compound	space group	system	method	result
La2PTe (11-20) surface	R3m	17.0 Å thin film	r2SCAN+SOC	work function 2.78 eV
Zn3CdS2Se2	Cm	-	r2SCAN	computed widest gap near the Fermi level 1.825 eV; computed gap between filled and empty levels 1.825 eV